DFT results

Sn-doped SiO₂ of OFF topology with 4 Ge atoms was studied in PBE-D4, where its H2O binding energy (BE) equals 65.9 kJ/mol, its density equals 1.89 g/cm³ and its restricting pore diameter equals 6.0 Å.